- Mg<sub>3</sub>BN<sub>3</sub> (magnesium boron nitride) in P4/mmm: r2SCAN a-axis lattice thermal conductivity at 300 K (r2SCAN, phonon BTE) 17.41 W/(m·K), b-axis lattice thermal conductivity at 300 K from the Boltzmann transport equation with r2SCAN 17.41 W/(m·K), lattice contribution to the c-axis thermal conductivity at 300 K from Boltzmann transport theory at the r2SCAN level 10.49 W/(m·K), Λ at κ<sub>cum</sub>/κ<sub>L</sub> = 0.5 (r2SCAN phonon BTE, 300 K) 14.0 nm, direction-averaged phonon thermal conductivity of the isotopically pure crystal at 300 K from the Boltzmann transport equation with r2SCAN 15.59 W/(m·K), Γ<sub>4ph</sub>/Γ<sub>total</sub> of heat-carrying phonons at 300 K (r2SCAN, BTE) 16.6 %